MgCp2 adsorbed on amorphous SiO2 with 4.1 OH per nm², molecular adsorption, coverage 0.69 nm⁻² | HSE06-D3//r²SCAN+rVV10 (remark: the same calculation in r2SCAN+rVV10 missed its lab check; partly dissociated, with a bond stretched by over 18%; one small patch, and a learned potential made the glass; the surface is metastable, as it has a lower form) | adsorption energy E_ads (negative = exothermic) -1.19 eV
the Si adatom on Ni/Si-terminated δ-Ni2Si(001), ideal cut, lowest-energy termination | PBEsol (remark: not checked against measurements; its lowest form is Si on Ni's site plus Ni adatom; this ideal face wouldn't be stable in equilibrium) | effective formation energy at 300 °C relative to the stoichiometric bulk crystal 0.81 eV
rhodium silicide (RhSi) [Pnma], chlorine trapped by the rhodium vacancy, 4 Si and 1 Rh around Cl, counting Rh vacancy formation relative to pure Rh, Cl supplied by HCl with loss of H2 | r2SCAN (remark: not checked against measurements) | solution energy without ZPE correction 5.12 eV | dissolution energy including zero-point vibrational energy 5.12 eV
hydroxylated alpha-Al2O3 (0001) surface with 15.3 bridging OH groups per square nanometre, reaction O-H* + O-SiHCl2* → (O)2SiHCl* + HCl (later ligand exchange; following O-H* + SiHCl3 → O-SiHCl2* + HCl; the grafted Si is bonded to one O of the surface), 1.37 nm² slab cell | ωB97M-V//r²SCAN+rVV10 (remark: not checked against measurements) | reaction energy to the separated products at the best site found 0.45 eV
non-crystalline InGaZnO4 formed by cooling at 270 kelvin per picosecond, In atom (bonded to 5 O; 2.60 Å from the defect) at interstitial H (charge +1; as a hydroxyl; nearest metals Zn at 2.6 Å, In at 2.6 Å, In at 2.7 Å, Zn at 2.9 Å and Ga at 3.2 Å) | HSE06 on r²SCAN geometries (remark: such values missed their lab check, which had only other elements; a learned potential made the glass; includes a lasting rearrangement of the glass; the sign means little, as η is near 1) | QCC C_Q for In-115 116 MHz
adsorbate-free Rh(111), band of the C-O stretch of CO bonded to three Rh (one mode per cell) at the reacting site after the step Ni(CO)4 → Ni(CO)3* + CO*, lateral cell size 1.0 nm² | r²SCAN+rVV10 (remark: the product may have lower forms) | avg. bond length (stretching bonds) 1.186 Å | Cartesian harmonic force constant k coupling the two atoms along their bond 75.6 eV/Å²
product-side complex on the gas-phase ligand-exchange pathway from ZrH3F + SiH4 to ZrH4 + SiH3F, 2S+1 = 1 | ωB97M-V//ωB97X-D3(BJ) (remark: not checked against measurements) | enthalpy minus the summed enthalpies of the isolated reactants, all at 298 K 63.9 kJ/mol
N on O's site with added F near the interface of amorphous SiO2 on amorphous InGaZnO4 (model 2), depth in a-InGaZnO4 = 3.5 Å, relative to interface 1 | r2SCAN (remark: one site in one model; includes a wider rearrangement of the stack; an unsure charge correction; not checked against measurements) | binding energy (positive if bound) relative to interstitial F 7.0 Å into the amorphous InGaZnO4, Fermi level at the VBM of amorphous InGaZnO4 0.87 eV | Eb(F) referenced to F interstitial 7.0 Å inside a-InGaZnO4, bound > 0, EF = midgap of a-InGaZnO4 0.87 eV